Simulation summary

breaking of an edge Si-H bond in SiH-H by the HF2⁻ anion in water, on a ten-atom silicon cage with H caps mimicking a (100) face, 1 M etchant, 3 more waters treated explicitly, associative channel by ωB97M-V/SMD//B3LYP-D4 (remark: this method missed its lab check) -> Gibbs energy change at 25 °C on going from the separated reactants to transition state 1 (Si-F formation accompanied by 2 H transfers) 70.0 kJ/mol
aqueous cleavage of the Si-N bond of Si(SiH3)3-NHSiH3 (a cluster model of silicon-rich nitride) by acid hydrolysis with H3O⁺, 1 M etchant, 3 more waters treated explicitly, associative channel by PBE0-D3(BJ)/SMD//B3LYP-D4 (remark: this method missed its lab check; no saddle was found, so a constrained structure stands in for it) -> activation free energy from the separated reactants to the first transition state (Si–O bond formation) at 25 °C 46.1 kJ/mol
aqueous oxidation of the Si-P bond of SiH2(OH)-PH2 (a cluster model of phosphorus-doped silicon) by peracetic acid with HF, microsolvated by 3 additional waters, 1 M etchant with its components preassociated, oxidation via a stepwise route by ωB97M-V/SMD//B3LYP-D4 (remark: this method missed its lab check; in ωB97M-V/SMD it lies below a neighboring minimum, so is no barrier from that side) -> Gibbs free energy difference ΔG at 25 °C of transition state 1 (Si-O formation accompanied by H transfer) with respect to the sum of the isolated reactants 57.1 kJ/mol
Y-O bond-breaking reaction in aqueous etching of Y silicate by the F⁻ ion (cluster model Y(OH)2(H2O)-OSi(OH)3), with 3 extra explicit water molecules and 1 M etchant, route where the new group first attaches to the metal by ωB97M-V/C-PCM//B3LYP-D4 (remark: this method missed its lab check; includes the metal's uptake of water; the metal may hold too few waters; forms with a further bridge, which can be much lower, were left out) -> activation free energy from the separated reactants to the first transition state (Y–F bond formation) at 25 °C -64.1 kJ/mol, G(intermediate) − G(separated reactants) at 25 °C (bond intact, new non-aqua ligand on the metal) -107.6 kJ/mol, free energy of the second transition state (Y–O bond breaking) relative to the isolated reactants at 25 °C -69.5 kJ/mol, G_rel of the product complex (25 °C, reference: infinitely separated reactants) -97.4 kJ/mol
Si etch reaction in which OH⁻(aq) accompanied by N(CH3)4⁺(aq) cleaves the Si-Si bond of the model cluster SiH(SiH3)F-SiH3, 3 additional explicit water molecules, 1 M preassociated etchant, associative pathway by ωB97M-V/C-PCM//B3LYP-D4 (remark: this method missed its lab check; no saddle was found, so a constrained structure stands in for it; in ωB97M-V/SMD it lies below a neighboring minimum, so is no barrier from that side) -> Gibbs free energy difference ΔG at 25 °C of transition state 1 (Si-O formation accompanied by H transfer) with respect to the sum of the isolated reactants 33.5 kJ/mol
silicon–carbon bond cleavage by the F⁻ ion in water for SiC or SiCO modeled as the cluster SiF3-C(SiH3)3, 1 M etchant, 3 more waters treated explicitly, associative channel by PBE0-D3(BJ)/SMD//B3LYP-D4 (remark: this method missed its lab check; no saddle was found, so a constrained structure stands in for it; in ωB97M-V/SMD it lies below a neighboring minimum, so is no barrier from that side) -> activation free energy from the separated reactants to the first transition state (Si–F bond formation) at 25 °C 40.9 kJ/mol
SiF3-Si(SiH3)(GeH3)2 SiGe cluster model with its Si-Si bond oxidized by HO2⁻ in aqueous solution, multistep oxidation in 1 M etchant with 3 extra explicit solvent waters by r2SCAN-D4/SMD//B3LYP-D4 (remark: this method missed its lab check; no saddle was found, so a constrained structure stands in for it) -> activation free energy from the separated reactants to the first transition state (Si–O bond formation) at 25 °C 24.0 kJ/mol
Si-O bond rupture in the Si(CH2SiH3)(OH)2-OSiH3 model cluster by HF2⁻(aq), representing a low-k film or a silane monolayer, 1 M etchant, 3 more waters treated explicitly, associative channel by ωB97M-V/C-PCM//B3LYP-D4 (remark: this method missed its lab check) -> activation free energy from the separated reactants to the first transition state (Si–F bond formation) at 25 °C 56.9 kJ/mol, ΔG of the adduct intermediate with respect to the separate reactants at 25 °C 44.6 kJ/mol, ΔG(separated reactants → TS2) for Si–O bond cleavage with transfer of hydrogen at 25 °C 51.6 kJ/mol
the aqueous cleavage of the Si-Si bond of Si(SiH3)2F-SiH3 (a cluster model of silicon) by HF with H3O⁺, 3 further explicit waters, etchant at 1 mol/L, its parts already together, associative path by ωB97M-V/C-PCM//B3LYP-D4 (remark: this method missed its lab check; in ωB97M-V/SMD it lies below a neighboring minimum, so is no barrier from that side) -> Gibbs energy change at 25 °C on going from the separated reactants to transition state 1 (Si-F formation accompanied by 2 H transfers) 71.3 kJ/mol
aqueous-phase oxidation of SiHF-Si at its Si-Si bond (edge site, H-passivated Si10 cluster, (100) model) by H2O2 with NH3, microsolvated by 3 additional waters, 1 M etchant with its components preassociated, oxidation via a stepwise route by r2SCAN-D4/SMD//B3LYP-D4 (remark: this method missed its lab check; in ωB97M-V/SMD it lies below a neighboring minimum, so is no barrier from that side) -> Gibbs free energy difference ΔG at 25 °C of transition state 1 (Si-O formation accompanied by H transfer) with respect to the sum of the isolated reactants 20.4 kJ/mol
aqueous cleavage of the Ge-Si bond of GeH-Si at a corner of a ten-atom cage cut from silicon and capped with H, as on a (111) face, with Si elsewhere (a cluster model of SiGe) by OH⁻, adduct-free direct pathway, 1 M etchant, 3 added explicit waters by PBE0-D3(BJ)/SMD//B3LYP-D4 (remark: this method missed its lab check) -> relative Gibbs free energy of TS1 (Ge-O bond making, Ge-Si bond breaking, 25 °C, separated reactants = 0) 120.2 kJ/mol
aqueous SiH(OH)2-H + H2O reaction (Si-H cleavage), +3 explicit H2O, pure H2O, associative by r2SCAN-D4/SMD//B3LYP-D4 (remark: this method missed its lab check; in ωB97M-V/SMD it lies below a neighboring minimum, so is no barrier from that side) -> Gibbs free energy difference ΔG at 25 °C of transition state 1 (Si-O formation accompanied by H transfer) with respect to the sum of the isolated reactants 63.3 kJ/mol
aqueous cleavage of the Si-Si bond of SiF3-SiH2CH3 (a cluster model of carbon-doped silicon) by F⁻, 1 M etchant, 3 more waters treated explicitly, associative channel by ωB97M-V/SMD//B3LYP-D4 (remark: this method missed its lab check; no saddle was found, so a constrained structure stands in for it) -> activation free energy from the separated reactants to the first transition state (Si–F bond formation) at 25 °C 30.3 kJ/mol
the aqueous oxidation of the Ge-Ge bond of GeH(OH)2-GeH3 (a cluster model of germanium) by H2O2 with NH3, 3 further explicit waters, etchant at 1 mol/L, its parts already together, multistep oxidation by ωB97M-V/C-PCM//B3LYP-D4 (remark: this method missed its lab check; in ωB97M-V/SMD it lies below a neighboring minimum, so is no barrier from that side) -> Gibbs free energy difference ΔG at 25 °C of transition state 1 (Ge-O formation accompanied by H transfer) with respect to the sum of the isolated reactants 43.7 kJ/mol
acid hydrolysis of the Si–Cl bond in Si(SiH3)3–Cl (a cluster model of halogen-etched silicon) by H3O⁺ in aqueous solution, 1 M etchant, 2 more waters treated explicitly, associative channel by DLPNO-CCSD(T)/CBS//B3LYP-D4 plus ωB97M-V/SMD solvation (remark: this method missed its lab check; no saddle was found, so a constrained structure stands in for it; probably too high, as the hydronium must stay beside the bond) -> activation free energy from the separated reactants to the first transition state (Si–O bond formation) at 25 °C 84.2 kJ/mol, ΔG(separated reactants → TS2) for Si–Cl bond cleavage with transfer of hydrogen at 25 °C 92.0 kJ/mol
Ge(SiH3)(OH)2-SiH3 + HO2⁻ reaction in aqueous solution (Ge–Si bond oxidation, SiGe cluster model), multistep oxidation in 1 M etchant with 2 extra explicit solvent waters by ωB97M-V/SMD//B3LYP-D4 (remark: this method missed its lab check) -> activation free energy from the separated reactants to the first transition state (Si–O bond formation) at 25 °C 25.5 kJ/mol, Gibbs free energy change from the isolated reactants to the first intermediate, in which the bond remains intact, at 25 °C -0.6 kJ/mol, free energy of the second transition state (Ge–Si bond breaking) relative to the isolated reactants at 25 °C 20.9 kJ/mol, G_rel of Int2 (bond cleaved without replacement, T = 25 °C, isolated reactants as zero) -16.8 kJ/mol, relative free energy of the third TS with respect to the separated reactants, Ge-O forms and O-O breaks, 25 °C 27.5 kJ/mol